Computed values

| compound | space group | theory | computed band gap [eV] |
|---|---|---|---|
| Ga3AlP4 | R3m, rhombohedral | PBE0 | 2.90 |